Compound & Symmetry & System & Functional & Remark & Result \\
\hline
hexagonal MoN$_2$Zr & P-6m2 & - & DFT-PBEsol & - & density of states within about 0.2 eV of the Fermi level 0.528 states/eV per atom; mean Fermi velocity 2.589 10⁵ m/s \\
cubic F$_6$KNaNi & F-43m & - & DFT-PBE & - & electron effective mass 2.41 electron masses \\
monoclinic As$_2$GaIn$_4$Sb$_3$ & Cm & - & DFT-r2SCAN & - & lattice constant a 7.715 Å; lattice constant b 4.454 Å; lattice constant c 18.37 Å \\
AuCuBi & P4/nmm & (100) surface, 8.4 Å film & DFT-PBEsol & - & mean distance to the nearest neighbour 2.677 Å; distance between the film's outermost nuclei 6.414 Å; shortest distance between two atoms 2.597 Å \\
trigonal H$_2$O$_6$P$_2$Zr & P-3m1 & two-dimensional (2D) nanosheet, 1-layer slab & PBE+D3(BJ) & - & electron affinity 2.20 eV \\
monoclinic In$_2$SeTe & Cm & two-dimensional (2D) nanosheet, 2 ML & PBE+D3 & doubtful & electron affinity 4.30 eV \\
orthorhombic GeHf$_2$O$_8$Sn & Immm & - & DFT-PBE & - & hole mass (harmonic mean over directions) 1.735 m_e; shear modulus (Hill average) 98.01 GPa; Young's modulus (Hill average) 251.9 GPa; highest zone-centre vibration of the computed cell 759.1 cm⁻¹; energy of mixing from HfGeO4 and HfSnO4 in the Cmmm structure 4.346 meV/atom; Poisson's ratio (Hill average) 0.285 \\
monoclinic AlInSTe & C2 & - & revTPSS & - & volume 27.2 Å³ per atom \\
C15 Cr$_2$Nb & - & Ti atom occupying a Nb lattice site (TiNb), substitution level 1/8 & DFT-PBE & - & lattice constant a 6.932 Å; mean distance from the doped site to its 16 nearest neighbours 2.892 Å; change in volume per atom -0.478 % \\
wurtzite magnesia & P6$_3$mc & neutral O monovacancy (VO), 48-atom supercell, O-rich conditions & SevenNet-l3i5 (machine-learned potential) & - & formation energy 6.23 eV \\
trigonal CdS$_3$Se$_3$Zn$_5$ & P3m1 & - & DFT-PBEsol & - & formation energy -0.69 eV per atom \\
tetragonal aluminium tantalate & I4$_1$md & (110)-oriented surface, film thickness 4.6 Å & HSE06@PBE & - & calculated band gap 5.75 eV \\
trigonal CdTe$_2$Zn & P3m1 & (11-20)-oriented surface, film thickness 13.3 Å & r²SCAN+D3(BJ) & doubtful: it includes the strain energy of another functional's geometry & surface energy 0.33 J/m² \\
orthorhombic Ge$_2$HfTi & Amm2 & (010)-oriented surface, film thickness 5.7 Å & DFT-PBEsol & - & density of states within about 0.2 eV of the Fermi level 0.872 states/eV per atom \\
B33 ZrNi & Cmcm & (001) surface, 8.1 Å film & DFT-PBE & - & surface energy 1.86 J/m² \\
hexagonal Be$_{10}$HfZr & P6/mmm & neutral Hf-on-Be antisite defect (HfBe) (site 2 of 3), calculated in a cell of 36 atoms & DFT-PBE & - & density of states within about 0.4 eV of the Fermi level 0.275 states/eV per atom \\